Calculated properties

* amorphous oxide of Ga and Zn in the atomic ratio 2:1, Zn atom (bonded to 4 O; 3.22 Å from the defect) at an O vacancy holding one H (charge -1; as H on metal; the missing O was bonded to 3 Ga; nearest metals Ga at 1.6 Å, Ga at 1.7 Å, Ga at 2.2 Å, Zn at 3.3 Å and Ga at 3.5 Å): LAK on r2SCAN geometries (remark: such values missed their lab check; a learned potential made the glass; metals trap two of the electrons) QCC C_Q for Zn-67 11.6 MHz
* β-Si3N4(0001) with 6.0 NH2 and 6.0 NH per nm², band of the antisymmetric N-H stretch of hydrogen-bonded NH2 bonded to Hf and Si (one mode per cell) at the reacting site before the step N-HfCl3* + N2H4 → N-HfCl2(NHNH2)* + HCl (earlier: HfCl4 binds at N-H and loses Cl as HCl), 1.5 nm² cell: r2SCAN+rVV10 (remark: such values missed their lab check in r2SCAN+rVV10) harmonic frequency 3468 cm⁻¹, harmonic wavenumber with deuterium substituted for hydrogen 2549 cm⁻¹
* amorphous Ga-Zn oxide (Ga:Zn = 1:1), O atom (neighbours Ga at 1.81 Å (which has 4 O), Zn at 1.91 Å (4 O), Zn at 1.93 Å (4 O); 3.2 Å from the defect) at an O vacancy holding one H (charge +1; as H on metal; the missing O was bonded to 2 Ga and 1 Zn; nearest metals Ga at 1.8 Å, Ga at 1.9 Å, Zn at 2.6 Å, Zn at 2.9 Å and Ga at 3.3 Å): LAK on r2SCAN geometries (remark: such values missed their lab check; a learned potential made the glass) ¹⁷O NMR quadrupolar coupling parameter C_Q 4.79 MHz, asymmetry η_Q of the quadrupole coupling tensor 0.28
* amorphous Ga-Zn oxide (Ga:Zn = 1:2), Zn atom (bonded to 5 O; 3.14 Å from the defect) at interstitial H (charge -1; as H on metal; nearest metals Zn at 1.6 Å, Zn at 1.7 Å, Zn at 2.3 Å, Zn at 2.5 Å and Ga at 2.9 Å): HSE06 on r2SCAN geometries (remark: such values missed their lab check; a learned potential made the glass; usually not the lowest form at this charge) QCC C_Q for Zn-67 15.0 MHz
* Ca solute atom at the Σ3 (111) symmetric tilt grain boundary about [1-10] in fcc Cu, solute in place of a boundary-plane Cu atom, 1 per 0.66 nm²: DFT (r2SCAN) (remark: this method missed its lab check) energy change on moving the solute from a substitutional site in bulk Cu to the segregation site 0.05 eV
* bare Rh(111), band of the in-plane vibration of H bonded to three Rh (the lower in wavenumber of 2 such; one mode per cell) at the reacting site before the step Cl* + H* → HCl (earlier: HCl dissociates at a bond to H), 1.0 nm² cell: rev-vdW-DF2 (remark: not checked against measurements) infrared intensity I_⊥ (per cell, field perpendicular to the surface plane) 0.0 km/mol
* an O vacancy with added 2 H near the interface of amorphous HfO2 on amorphous SiO2, 0.8 Å into the amorphous SiO2 from interface 1: TASK (remark: one site in one model; the passivant doesn't stay bonded at the defect; an unsure charge correction; the same calculation in HSE06 missed its lab check) thermodynamic charge-state transition energy (+4/+2) measured from the valence band top of amorphous HfO2 1.26 eV
* the aqueous oxidation of the Si-H bond of SiH(SiH3)2-H (a cluster model of silicon) by H2O2, 4 further explicit waters, etchant at 1 mol/L, multistep oxidation: DLPNO-CCSD(T)/CBS//B3LYP-D4 plus ωB97M-V/SMD solvation (remark: this method missed its lab check; the change with temperature is unreliable) per-bond log10 TST rate (rate in s⁻¹) for 1 M etchant at T = 80 °C -10.0
* bulk InAs (F-43m) in which Ca substitutes for 6.25% of the In (N_Ca = 1.1×10²¹ cm⁻³), neutral dopant repeated periodically, cell clamped at the dopant-free r2SCAN+rVV10 lattice, SO coupling ignored: HSE06 on r2SCAN geometries (remark: not checked against measurements) doping-induced energy shift of the bottom level of the split CB edge manifold -2.226 eV, spectral weight of the lowest level of the split conduction band edge 7 %, conduction band edge shift ΔE_c on doping (second-lowest split level) 0.253 eV, spectral weight (split conduction band edge, 2nd-lowest level) 87 %
* CH3NH2* fragmentation step giving CH3* + NH2* on an Pt(111) slab: harmonic transition-state theory on RPBE//rev-vdW-DF2 base-10 logarithm of the forward reaction rate constant in s⁻¹ at 200 °C -11.4, base-10 logarithm of the forward reaction rate constant in s⁻¹ at 300 °C -7.1, base-10 logarithm of the forward reaction rate constant in s⁻¹ at 400 °C -4.2, log10 of the reverse rate constant in s⁻¹ at 300 °C, per site at unit coverages -3.3, common logarithm of the reaction probability per molecule striking the surface from the gas at 300 °C -18.9
* As2Se3 (amorphous), one CH4 molecule, energetically preferred site in one glass model, centered 3.05 Å from the nearest atom of the unperturbed network, closest approach H–As at 2.98 Å: r2SCAN on r2SCAN+rVV10 geometries (remark: not checked against measurements; a learned potential made the glass) gas insertion energy E_ins (w.r.t. the free gas, negative for binding) 0.07 eV
* a Ga vacancy near the interface of HfO2 on GaN(0001), 6.1 Å into the GaN from interface 1, the Ga face, (0001), of GaN against HfO2, at a site bonded to 4 N: hybrid DFT (HSE06) (remark: one site in one model; the defect moves or rebonds away from this site; this method missed its lab check; includes rebonding) mass-weighted distortion ΔQ (+3/0) 13.0 amu^½ Å